{"formula": "β-Si3N4(0001) with 6.0 NH2 and 6.0 NH per nm²", "case": "band of the rock of CH2 bonded to C and N (mixed with the rock of CH3 bonded to C; rock of NH2 bonded to Si; the lower in wavenumber of 2 such; one mode per cell) at the reacting site after the step N-H* + Hf(NEtMe)4 → N-Hf(NEtMe)3* + HNEtMe, 1.5 nm² cell", "xc": "r²SCAN+rVV10", "remark": "such values missed their lab check in r2SCAN+rVV10; the product may have lower forms", "harm. freq. [cm^-1]": 807}